Simulation summary

rSCAN run on In2AlAs3 in Cm, Cd substituting for Al, 1 in 5 (remark: doubtful: it includes the strain energy of another functional's geometry) finished: substitution energy = 1.47 eV
DFT (LDA) run on CuAg2PS4 in I-4, Si dopant on a P site (SiP), 1 out of 4 (remark: doubtful: it includes the strain energy of another functional's geometry) finished: substitution energy = -0.97 eV